Simulation summary

| formula | system | method | remark | result |
|---|---|---|---|---|
| dried amorphous SiO2, with strained, exposed Si and 1.4 free OH per nm² | reaction O-H* + InMe3 → O-InMe2* + CH4 (first ligand exchange), 1.45 nm² cell | HSE06-D3(BJ)//r2SCAN+rVV10 with a ωB97M-V cluster correction | r2SCAN+rVV10 missed its lab check on barriers; may bind too strongly, as part of the slab is held; one patch of a glass that a learned potential made | barrier height ΔE‡ referenced to the adsorbed reactant state 0.65 eV; maximum rise in energy from any state to a later one on the full reaction and desorption profile 0.65 eV |
| AlN(0001) with OH and H₂O coadsorbed on first-layer Al at fractional coverages of 0.75 and 0.25, respectively | etch step *Al + *OH + HCl(g) + H2O(g) → *Al-Cl + H2O(g) + H2O(g) (HCl turning OH into H2O, with H2O as the proton's relay), in-plane cell area of 1.00 nm² | rev-vdW-DF2//r2SCAN+rVV10 | not checked against measurements; a higher saddle may lie on the way; a lower path may exist; other bonds change too; the polar slab has an unscreened field; the saddle covers only a later part of the step; the surface is metastable, as it has a lower form | ΔE‡ relative to the initial state of the path 0.60 eV; ΔE_TS vs. isolated reactants -0.80 eV |
| otherwise H-saturated Si(110) | reaction I* + H* → HI(g) (recombinative desorption) at two top atoms that face each other across a trough (Si-I and Ge-H), surface supercell of 1.25 nm² | rev-vdW-DF2//r2SCAN+rVV10 | r2SCAN+rVV10 missed its lab check on barriers; no saddle was found | activation energy 2.79 eV |
| β-Si3N4(0001) with 6.0 OH and 6.0 NH per nm² | etch step (*N)2(*NH)Si(OH) + H2O(g) → (*N)(*NH)Si(OH)2 + *NH (H2O breaking the Si-N back bond (to *N), with a neighbouring group of the surface as the proton's relay), 1.50 nm² cell | HSE06-D3(BJ)//r2SCAN+rVV10 | r2SCAN+rVV10 missed its lab check on barriers; the saddle may be that of another motion; the surface is metastable, as it has a lower form | ΔE‡ relative to the adsorbed reactants 2.08 eV; ΔE_TS vs. isolated reactants 1.50 eV; reverse barrier 0.73 eV |
| unpassivated Si(111)-2×2 with adatoms and rest atoms | etch step CF4(g) → CF3 (on 1 Si) + F (on 1 Si), with the surface's Si-Si parted (CF4 breaking its C-F bond), cell area 1.54 nm² | HSE06-D3(BJ)//r2SCAN+rVV10 | not checked against measurements; a spin crossing wasn't calculated | intrinsic barrier from the adsorbed state 1.77 eV; ΔE_TS (relative to the separated reactants) 1.60 eV; reverse barrier 3.57 eV; effective barrier, defined as the largest rise from any state to a later state 1.77 eV |
| Ge(100)-(2×1), with one Cl on each dimer atom | etch step (*Ge)2(*GeCl)GeCl + H2O(g) → (*Ge)2GeCl(OH) + *GeHCl (H2O breaking the Ge-Ge dimer bond), 1.28 nm² cell | r2SCAN+rVV10 | this method missed its lab check on barriers | ΔE‡ relative to the adsorbed reactants 1.45 eV; overall E_a (max. rise from any state to a later state) 1.45 eV |
| GaF₃(011̄2) carrying one additional GaF₃ formula unit | ligand transfer F* + SiCl2(CH3)2 → Cl* + SiFCl(CH3)2, which hands Cl to the added Ga atom (originally bonded to 6 F), cell area 2.01 nm² | HSE06-D3(BJ)//r2SCAN+rVV10 | r2SCAN+rVV10 missed its lab check on barriers; a bond has opened before the start, over an unknown barrier; a higher saddle may lie on the way; the barrier may be largely the molecule's release from another site | intrinsic barrier from the adsorbed state 1.19 eV; ΔE_TS (relative to the separated reactants) 0.24 eV; reverse barrier height referenced to the adsorbed products 0.60 eV |
| clean (110)-oriented InAs surface | reaction PH2C(CH3)3(g) → PHC(CH3)3* + H* (dissociative adsorption; PHC(CH3)3 goes to the In atom and H to the As atom) at two bonded surface atoms (bare In and bare As), surface supercell of 1.57 nm² | r2SCAN+rVV10 | this method missed its lab check on barriers | forward reaction barrier from the adsorbed state 1.49 eV; energy of the transition state above the separated reactants 0.39 eV; reverse barrier 0.93 eV |
| Al₂SiO₅ with an amorphous structure | reaction Si-O + HCl → Si-Cl + H-O of one molecule with one Si-O bond, for the bond with the lowest-energy transition state found | r2SCAN+rVV10 | barely checked against measurements; a learned potential made the glass; probably about 0.2 eV too low, to judge by coupled cluster on molecules; the search is unsure in glasses with a metal; the molecule may have easier ways to react; the attacked bond doesn't fully break | ΔE‡ relative to the molecule's lowest minimum beside the bond 0.60 eV |
| α-Al₂O₃(0001) hydroxylated to 15.3 bridging OH/nm² | reaction O-InMe2* + H2O → O-InMe(OH)* + CH4 (co-reactant's ligand exchange; following O-H* + InMe3 → O-InMe2* + CH4; the grafted In is bonded to one O and one OH of the surface), simulation cell of area 1.37 nm² | r2SCAN+rVV10 | this method missed its lab check on barriers | barrier height ΔE‡ referenced to the adsorbed reactant state 1.00 eV; ΔE_TS (vs. separated reactants) 0.21 eV; reverse activation barrier E_a,r with respect to the adsorbed products 1.24 eV |
| 2×1 reconstruction of the clean Ge(001) surface | reaction H2O(g) → OH* + H* (dissociative adsorption; OH goes to the Ge atom and H to the Sn atom) at the two atoms of one dimer (bare Ge and bare Sn), surface supercell of 2.56 nm² | HSE06-D3(BJ)//r2SCAN+rVV10 | r2SCAN+rVV10 missed its lab check on barriers | forward reaction barrier from the adsorbed state 1.34 eV; energy of the transition state above the separated reactants 0.74 eV; reverse barrier 1.47 eV |